When Sn2TiS6 (C2/m) (on the lattice of Sn2TiSe6) is calculated with r2SCAN+rVV10 (remark: without LO-TO splitting), the highest zone-center phonon frequency is 318 cm⁻¹. When Pb3Mg2S3Se2 (R3m, rhombohedral) is calculated with DFT-r2SCAN (remark: without LO-TO splitting), the highest zone-center phonon frequency is 304 cm⁻¹. When Cu2CdSnSTe3 (Cm) (at 0.5 GPa) is calculated with DFT-PBEsol (remark: without LO-TO splitting), the highest zone-center phonon frequency is 292 cm⁻¹. We ran DFT-r2SCAN on Ag2CdSiTe4 (I-42m, tetragonal) (constrained to the Ag2CdGeTe4 lattice) (remark: without LO-TO splitting) and found that its highest zone-center phonon frequency is 338 cm⁻¹. When Ba4SiGeS4Se4 (Pm, monoclinic) (uniaxial strain ∥ [010]: +1.5%, transverse dimensions constant) is calculated with DFT-PBEsol (remark: without LO-TO splitting), the highest zone-center phonon frequency is 507 cm⁻¹. When ZrNb2CN2 (I4/mmm, tetragonal) is calculated with DFT-PBEsol (remark: without LO-TO splitting), the highest zone-center phonon frequency is 668 cm⁻¹. When NbPdS2 (R-3m, rhombohedral) is calculated with PET-OMat-S (machine-learned potential) (remark: without LO-TO splitting), the highest zone-center phonon frequency is 438 cm⁻¹. We ran DFT-PBEsol on KY2NbO6 (C2/m, monoclinic) (remark: without LO-TO splitting) and found that its highest zone-center phonon frequency is 789 cm⁻¹. We ran CHGNet 0.3.0 (machine-learned potential) on Hf3BN2 (Immm) (-2.25% biaxial strain in the (001) plane, other dimensions held) (remark: without LO-TO splitting) and found that its highest zone-center phonon frequency is 549 cm⁻¹. When TlIn3H4O4 (P1, triclinic) is calculated with MACE-MPA-0+D3(BJ) (machine-learned potential) (remark: without LO-TO splitting), the highest zone-center phonon frequency is 4096 cm⁻¹. We ran DFT (LDA) on B2PN (R3m) (remark: without LO-TO splitting) and found that its highest zone-center phonon frequency is 1008 cm⁻¹. When CdPbSe2 (Pmc21, orthorhombic) is calculated with DFT-PBEsol (remark: without LO-TO splitting), the highest zone-center phonon frequency is 190 cm⁻¹. We ran PBEsol+D3(BJ) on HgZn3SeTe3 (R3m) (remark: without LO-TO splitting) and found that its highest zone-center phonon frequency is 241 cm⁻¹. We ran DFT-r2SCAN on BaHgSbH (P4/nmm) (remark: without LO-TO splitting) and found that its highest zone-center phonon frequency is 708 cm⁻¹. When Tl2Na2TiTe4 (C222, orthorhombic) is calculated with DFT-PBEsol (remark: without LO-TO splitting), the highest zone-center phonon frequency is 286 cm⁻¹. When RbK2LaBr6 (R3, rhombohedral) (under biaxial strain of +0.5% in the (0001) plane) is calculated with DFT-r2SCAN (remark: without LO-TO splitting), the highest zone-center phonon frequency is 158 cm⁻¹. We ran DFT-PBEsol on Sc3In3Al2N8 (P2/m, monoclinic) (uniaxial strain ε = -1% along [010]) (remark: without LO-TO splitting) and found that its highest zone-center phonon frequency is 659 cm⁻¹. We ran DFT-PBEsol on HgZn3Te4 (Amm2, orthorhombic) (remark: without LO-TO splitting) and found that its highest zone-center phonon frequency is 179 cm⁻¹. We ran DFT-r2SCAN on TiAgCu4 (F-43m, cubic) (shear strain of +4.5% between the [001] and [110] directions) (remark: without LO-TO splitting) and found that its highest zone-center phonon frequency is 361 cm⁻¹. When Ba2HgIn (Fm-3m, cubic) is calculated with DFT-HSE06 (remark: without LO-TO splitting), the highest zone-center phonon frequency is 84 cm⁻¹. We ran DFT-PBEsol on LiBa2NTe (P4/mmm, tetragonal) (remark: doubtful: two programs disagree under PBEsol; without LO-TO splitting) and found that its highest zone-center phonon frequency is 330 cm⁻¹. We ran DFT-PBEsol on RuNiCuAl3 (P4mm) (remark: without LO-TO splitting) and found that its highest zone-center phonon frequency is 365 cm⁻¹. When CuLuSe2 (P3m1, trigonal) is calculated with DFT-PBEsol (remark: without LO-TO splitting), the highest zone-center phonon frequency is 228 cm⁻¹. When FeIn (P4/mmm, tetragonal) is calculated with AM05 (remark: without LO-TO splitting), the highest zone-center phonon frequency is 216 cm⁻¹. When SrAg4Sb2 (R-3m, rhombohedral) (uniaxial strain ∥ [11-20]: +3%, transverse dimensions constant) is calculated with PET-OMat-S (machine-learned potential) (remark: without LO-TO splitting), the highest zone-center phonon frequency is 125 cm⁻¹. We ran DFT-PBEsol on SbAlPAs (P-4m2, tetragonal) (remark: without LO-TO splitting) and found that its highest zone-center phonon frequency is 390 cm⁻¹. We ran DFT-PBEsol on YSbV2O8 (I-4m2, tetragonal) (remark: without LO-TO splitting) and found that its highest zone-center phonon frequency is 881 cm⁻¹. We ran PET-MAD-S 1.6 (machine-learned potential) on Hg5S4Te (R3m) (remark: without LO-TO splitting) and found that its highest zone-center phonon frequency is 274 cm⁻¹. When ZrPtGe (P21/m, monoclinic) is calculated with PET-OMat-S (machine-learned potential) (remark: without LO-TO splitting), the highest zone-center phonon frequency is 256 cm⁻¹. We ran SevenNet-0 (machine-learned potential) on Rb3SeO4F (P-43m, cubic) (remark: without LO-TO splitting) and found that its highest zone-center phonon frequency is 802 cm⁻¹. When LuRu2B2 (I4/mmm) is calculated with DFT-PBEsol (remark: without LO-TO splitting), the highest zone-center phonon frequency is 569 cm⁻¹. We ran DFT-r2SCAN on HfTi2Cr (Immm) (remark: without LO-TO splitting) and found that its highest zone-center phonon frequency is 269 cm⁻¹.